First-principles data

α-cristobalite SiO2(101) surface with 4.9 single silanol groups per nm², band of the O-H stretch of weakly hydrogen-bonded OH bonded to Si (the lower in wavenumber of 2 such; 2 modes per cell) at the reacting site before the step Mo(CO)6 → Mo(CO)5* + CO, cell area 1.6 nm² by r2SCAN+rVV10 (remark: such values missed their lab check in r2SCAN+rVV10; rough for a hydrogen-bonded group) -> fundamental frequency in the Morse oscillator model 3499 1/cm